DFT results

V_O with 2 N substituting for 2 adjacent O, near the amorphous SiO$_2$/amorphous InGaZnO$_4$ interface (1.3 Å into the amorphous InGaZnO4 from interface 1) was studied in DFT-HSE06 (remark: one site in one model), where its net spin moment (charge state +6) equals 0.00 μB.